Formula  Symmetry  Functional  Result
antiperovskite Sc3InN  Pm-3m  r²SCAN  ratio of absorption cross-section to particle volume for a small sphere suspended in water at wavelengths of 400 to 700 nm 13 μm²/μm³; ratio of absorption cross-section to particle volume for a small sphere suspended in water at wavelengths of 700 to 1350 nm 2.2 μm²/μm³
intermetallic Zr4Fe  #87  r²SCAN  shortest Zr–Fe bond length 2.78 Å